With DFT (r2SCAN), we obtain for CaZr(BO3)2 [R-3] a highest polar longitudinal frequency of 1392 cm-1. Calculations on BaTb2NiO5 [Immm] with r2SCAN+U and HSE06 yield a highest polar longitudinal frequency of 796 cm-1.